Calculated properties

Q: What does r²SCAN with semicore states give for an O atom (bonded to 2 In and 1 Zn at 1.87 to 2.10 Å) in reduced-density amorphous InGaZnO4 (ρ = 4.75 g cm⁻³) (quenched structure 4, no defects) (remark: such values missed their lab check; a learned potential made the glass)?
A: The ¹⁷O quadrupole coupling constant (C_Q) is 5.00 MHz.